DFT results

We ran rev-vdW-DF2 on Ta(HBr)(NH2)Br2 on N-terminated ε-TaN(10-11) (remark: some starts fell apart, so it may be short-lived) and found that its r(Ta–N) within the adsorbate is 2.12 Å and its longest N-H bond length in the adsorbate is 1.03 Å.